| Crystal | Space group | Case | Functional | Lowest zone-center optical phonon frequency (negative if imaginary) [cm^-1] |
|---|---|---|---|---|
| intermetallic NiW | No. 25 | - | PET-OMat-S (machine-learned potential) | 52.70 |
| Ge5Si | Imm2 | +0.5% biaxial strain in the (001) plane | SevenNet-0 (machine-learned potential) | 69.70 |
| Na₂PNO₆ | No. 6 | - | SevenNet-0 (machine-learned potential) | 25.52 |
| Zn₂SSe | No. 186 | +1% biaxial strain in the (0001) plane | PBE | 48.09 |